Within r2SCAN molecular dynamics, one impact of a neutral 50 eV Ar atom on reconstructed amorphous Al2O3 with F (incident along the normal, aimed at a point 0.1 Å from the middle of the widest gap between the top atoms, trajectory axis 0.39 Å from Al sitting 1.4 Å below the top and 1.55 Å from O sitting 0.9 Å below the top, slab temperature 0 K) (remark: one trajectory, not a mean; a learned potential made the glass) is found to have a projectile–Al distance of closest approach of 1.35 Å, a projectile–F distance of closest approach of 2.26 Å, a projectile–O distance of closest approach of 1.84 Å, a maximum recoil energy E_r,max of Al slab atoms of 21.05 eV, a maximum recoil energy E_r,max of O slab atoms of 18.51 eV and a maximum recoil energy E_r,max of F slab atoms of 0.32 eV.